Simulation summary

1. Y4BTe3 [Cmmm]: r²SCAN+rVV10 electrons per atom (filled shells, Te 5p) 4.6, band centre from the Fermi level (filled shells, Te 5p) -3.86 eV
2. Ga27As26N [P1]: r2SCAN electrons per atom (filled shells, As 4p) 3.6, band centre from the valence band top (filled shells, As 4p) -3.01 eV, electrons per atom (filled shells, N 2p) 4.1, band centre from the valence band top (filled shells, N 2p) -4.40 eV
3. Ba3Sc2Cr2As2O5 [I4/mmm]: r2SCAN electrons per atom (filled shells, Ba 5p) 5.9, band centre from the Fermi level (filled shells, Ba 5p) -12.75 eV, electrons per atom (filled shells, Sc 3d) 1.3, band centre from the Fermi level (filled shells, Sc 3d) -4.06 eV, electrons per atom (filled shells, Cr 3d) 4.9, band centre from the Fermi level (filled shells, Cr 3d) -1.76 eV
4. Ca2RhAu intermetallic [P4/mmm]: r2SCAN electrons per atom (filled shells, Rh 4d) 9.0, band centre from the Fermi level (filled shells, Rh 4d) -1.38 eV, electrons per atom (filled shells, Au 5d) 9.8, band centre from the Fermi level (filled shells, Au 5d) -4.80 eV
5. Sc6PtAg5 [Immm]: r2SCAN electrons per atom (filled shells, Sc 3d) 1.8, band centre from the Fermi level (filled shells, Sc 3d) -1.96 eV, electrons per atom (filled shells, Pt 5d) 9.0, band centre from the Fermi level (filled shells, Pt 5d) -3.80 eV, electrons per atom (filled shells, Ag 4d) 9.7, band centre from the Fermi level (filled shells, Ag 4d) -5.39 eV
6. MnPt9Ga2 intermetallic [P4/mmm]: r2SCAN electrons per atom (filled shells, Mn 3d) 5.5, band centre from the Fermi level (filled shells, Mn 3d) -2.85 eV, electrons per atom (filled shells, Pt 5d) 8.9, band centre from the Fermi level (filled shells, Pt 5d) -3.47 eV, electrons per atom (filled shells, Ga 4s) 1.3, band centre from the Fermi level (filled shells, Ga 4s) -6.95 eV
7. KVO2(IO3)2·H2O [P212121]: r2SCAN electrons per atom (filled shells, K 3p) 6.0, band centre from the valence band top (filled shells, K 3p) -10.72 eV, electrons per atom (filled shells, V 3d) 3.0, band centre from the valence band top (filled shells, V 3d) -2.70 eV, electrons per atom (filled shells, H 1s) 0.4, band centre from the valence band top (filled shells, H 1s) -6.67 eV
8. cobalt iridium antimonide Co3IrSb12 [R-3]: r2SCAN electrons per atom (filled shells, Sb 5p) 3.3, band centre from the valence band top (filled shells, Sb 5p) -3.33 eV
9. potassium niobium arsenide K7NbAs4 [Pmn2_1]: r²SCAN+rVV10 electrons per atom (filled shells, K 3p) 6.0, band centre from the valence band top (filled shells, K 3p) -14.55 eV, electrons per atom (filled shells, Nb 4d) 4.1, electrons per atom (filled shells, As 4s) 1.7, band centre from the valence band top (filled shells, As 4s) -9.16 eV, electrons per atom (filled shells, As 4p) 4.4
10. Fe2Ni intermetallic [C2/m]: r2SCAN electrons per atom (filled shells, Fe 3d) 6.7, band centre from the Fermi level (filled shells, Fe 3d) -2.90 eV, electrons per atom (filled shells, Ni 3d) 8.8, band centre from the Fermi level (filled shells, Ni 3d) -2.63 eV
11. rubidium bismuth copper fluoride Rb2BiCu3F12 [C2/m]: r²SCAN+U electrons per atom (filled shells, Cu 3d) 8.9, band centre from the valence band top (filled shells, Cu 3d) -3.28 eV, electrons per atom (filled shells, F 2p) 5.7, band centre from the valence band top (filled shells, F 2p) -2.43 eV
12. PtCu5Ga2 [Pbam]: r2SCAN electrons per atom (filled shells, Pt 5d) 9.1, band centre from the Fermi level (filled shells, Pt 5d) -3.95 eV, electrons per atom (filled shells, Cu 3d) 9.7, band centre from the Fermi level (filled shells, Cu 3d) -3.34 eV, electrons per atom (filled shells, Ga 4s) 1.3, band centre from the Fermi level (filled shells, Ga 4s) -7.32 eV
13. LaNi2Ga2 intermetallic [P4/nmm]: r2SCAN electrons per atom (filled shells, La 5d) 2.2, band centre from the Fermi level (filled shells, La 5d) -2.66 eV, electrons per atom (filled shells, La 4f) 0.2, band centre from the Fermi level (filled shells, La 4f) -1.70 eV, electrons per atom (filled shells, Ni 3d) 8.9, band centre from the Fermi level (filled shells, Ni 3d) -1.83 eV
14. In2Ga2Sn [P4/mbm]: r2SCAN electrons per atom (filled shells, Ga 4p) 2.0, band centre from the Fermi level (filled shells, Ga 4p) -3.85 eV, electrons per atom (filled shells, Sn 5s) 1.5, band centre from the Fermi level (filled shells, Sn 5s) -6.48 eV, electrons per atom (filled shells, Sn 5p) 2.2, band centre from the Fermi level (filled shells, Sn 5p) -3.21 eV
15. La2PdPt3P4 [P-4m2]: r2SCAN electrons per atom (filled shells, Pt 5d) 8.8, band centre from the Fermi level (filled shells, Pt 5d) -4.40 eV, electrons per atom (filled shells, P 3p) 3.5, band centre from the Fermi level (filled shells, P 3p) -4.58 eV
16. Ca3Pd7Ga2 [R-3m]: r2SCAN electrons per atom (filled shells, Pd 4d) 9.4, band centre from the Fermi level (filled shells, Pd 4d) -3.03 eV, electrons per atom (filled shells, Ga 4s) 1.3, band centre from the Fermi level (filled shells, Ga 4s) -6.80 eV, electrons per atom (filled shells, Ga 4p) 2.2, band centre from the Fermi level (filled shells, Ga 4p) -3.61 eV
17. barium strontium magnesium chloride BaSrMgCl6 [P-31c]: r²SCAN+rVV10 electrons per atom (filled shells, Ba 5p) 6.0, band centre from the valence band top (filled shells, Ba 5p) -10.40 eV, electrons per atom (filled shells, Cl 3p) 5.8, band centre from the valence band top (filled shells, Cl 3p) -1.00 eV
18. barium aluminum germanide BaAl3Ge3 [Pm-3n]: r2SCAN electrons per atom (filled shells, Ge 4p) 3.3, band centre from the Fermi level (filled shells, Ge 4p) -2.70 eV
19. Au5In3 [Cmmm]: r2SCAN electrons per atom (filled shells, Au 5d) 9.7, band centre from the Fermi level (filled shells, Au 5d) -4.93 eV, electrons per atom (filled shells, In 5s) 1.3, band centre from the Fermi level (filled shells, In 5s) -6.07 eV, electrons per atom (filled shells, In 5p) 2.3, band centre from the Fermi level (filled shells, In 5p) -4.36 eV
20. Na3PtSb2 [Immm]: r²SCAN+rVV10 electrons per atom (filled shells, Pt 5d) 9.2, band centre from the Fermi level (filled shells, Pt 5d) -3.01 eV, electrons per atom (filled shells, Sb 5s) 1.7, band centre from the Fermi level (filled shells, Sb 5s) -9.13 eV, electrons per atom (filled shells, Sb 5p) 4.0, band centre from the Fermi level (filled shells, Sb 5p) -2.30 eV
21. thallium gadolinium silver telluride TlGdAgTe3 [Cmcm]: r²SCAN+rVV10 electrons per atom (filled shells, Gd 4f) 7.1, band centre from the Fermi level (filled shells, Gd 4f) -4.95 eV, electrons per atom (filled shells, Te 5s) 1.8, band centre from the Fermi level (filled shells, Te 5s) -10.51 eV, electrons per atom (filled shells, Te 5p) 4.4, band centre from the Fermi level (filled shells, Te 5p) -1.84 eV
22. cadmium rhodium oxide Cd6RhO8 [Fm-3m]: r2SCAN electrons per atom (filled shells, Cd 4d) 9.9, band centre from the Fermi level (filled shells, Cd 4d) -7.44 eV, electrons per atom (filled shells, Rh 4d) 7.0, band centre from the Fermi level (filled shells, Rh 4d) -2.96 eV, electrons per atom (filled shells, O 2p) 5.2, band centre from the Fermi level (filled shells, O 2p) -3.08 eV
23. CH4N3Rb [Pnma]: r²SCAN+rVV10 electrons per atom (filled shells, H 1s) 0.5, band centre from the valence band top (filled shells, H 1s) -7.53 eV
24. ScGa2Al [P4/mmm]: r2SCAN electrons per atom (filled shells, Sc 3d) 2.2, band centre from the Fermi level (filled shells, Sc 3d) -2.29 eV, electrons per atom (filled shells, Ga 4s) 1.1, band centre from the Fermi level (filled shells, Ga 4s) -6.74 eV, electrons per atom (filled shells, Ga 4p) 2.2, band centre from the Fermi level (filled shells, Ga 4p) -3.80 eV
25. Ca2Cu4AgGa3 intermetallic [P-4m2]: r2SCAN electrons per atom (filled shells, Ga 4p) 2.9, band centre from the Fermi level (filled shells, Ga 4p) -2.54 eV
26. LaYIr4 intermetallic [F-43m]: r2SCAN electrons per atom (filled shells, La 5d) 2.4, band centre from the Fermi level (filled shells, La 5d) -3.05 eV, electrons per atom (filled shells, La 4f) 0.3, band centre from the Fermi level (filled shells, La 4f) -2.08 eV, electrons per atom (filled shells, Y 4d) 2.0, band centre from the Fermi level (filled shells, Y 4d) -3.02 eV
27. cobalt nickel germanide Co2NiGe [P4/mmm]: r2SCAN electrons per atom (filled shells, Ge 4p) 3.1, band centre from the Fermi level (filled shells, Ge 4p) -4.87 eV
28. KCN [R3m]: r2SCAN electrons per atom (filled shells, K 3p) 6.0, band centre from the valence band top (filled shells, K 3p) -11.54 eV, electrons per atom (filled shells, C 2p) 2.5, band centre from the valence band top (filled shells, C 2p) -1.50 eV, electrons per atom (filled shells, N 2p) 3.7, band centre from the valence band top (filled shells, N 2p) -2.17 eV
29. zirconium nickel copper phosphide Zr4NiCuP2 [Pm]: r2SCAN electrons per atom (filled shells, P 3p) 3.8, band centre from the Fermi level (filled shells, P 3p) -4.27 eV
30. Ni6Zn5In intermetallic [Immm]: r2SCAN electrons per atom (filled shells, In 5p) 3.0, band centre from the Fermi level (filled shells, In 5p) -4.25 eV
31. yttrium rhodium iridium germanide YRhIrGe2 [P4/nmm]: r2SCAN electrons per atom (filled shells, Ge 4s) 1.3, band centre from the Fermi level (filled shells, Ge 4s) -9.58 eV, electrons per atom (filled shells, Ge 4p) 2.8, band centre from the Fermi level (filled shells, Ge 4p) -3.97 eV
32. barium cobalt tin oxide Ba3CoSn2O9 [P-3m1]: r²SCAN+U electrons per atom (filled shells, Sn 5p) 0.9, band centre from the valence band top (filled shells, Sn 5p) -4.03 eV, electrons per atom (filled shells, O 2p) 5.2, band centre from the valence band top (filled shells, O 2p) -1.89 eV